NbRhCu (I4mm) by r2SCAN -> resistivity × MFP, worst axis 12.8 ×10⁻¹⁶ Ω m²
SrAg10Al2 (Fmmm) by r2SCAN -> Re(ε) at 633 nm -19, imaginary dielectric function ε2(633 nm) 12
MnInAlS4 (Imma, orthorhombic) by r2SCAN -> elastic constant C11 135 GPa, elastic constant C12 43.8 GPa, elastic constant C13 65.1 GPa, elastic constant C22 147 GPa, elastic constant C23 68.7 GPa, elastic constant C33 120 GPa
Sr2Au4InSi3 (P-4m2, tetragonal) by r2SCAN -> N_4d(EF) of Sr in states/(eV·Sr atom) 0.37, N_5d(EF) of Au in states/(eV·Au atom) 0.12, N_5s(EF) of In in states/(eV·In atom) 0.094, N_5p(EF) of In in states/(eV·In atom) 0.37, N_3p(EF) of Si in states/(eV·Si atom) 0.48
Pd3Au2Sb2 (C2/m, monoclinic) by r2SCAN -> minimum Pd–Sb interatomic distance 2.68 Å, minimum Pd–Au interatomic distance 2.84 Å
Zr3Ni2PdAl3 (P-62m, hexagonal) by r2SCAN -> electric field gradient (EFG) Vzz at zirconium nuclei 3.73 ×10²¹ V/m², (Vxx − Vyy)/Vzz at the Zr site 0.45, modulus of the zirconium nuclear quadrupole coupling e²Qq/h 15.9 MHz, highest nuclear quadrupole resonance frequency of zirconium 4.59 MHz, electric field gradient (EFG) Vzz at nickel nuclei 5.27 ×10²¹ V/m², (Vxx − Vyy)/Vzz at the Ni site 0.00
BaV10O15 (Cmce) by r2SCAN -> TCW -248 K [experiment: Curie-Weiss temperature = -1156 K (magnetic susceptibility)]
Ti4Pd4Zn (I4/mmm, tetragonal) by r2SCAN -> N_3d(EF) of Ti in states/(eV·Ti atom) 1.19, N_4d(EF) of Pd in states/(eV·Pd atom) 0.28, N_3d(EF) of Zn in states/(eV·Zn atom) 0.016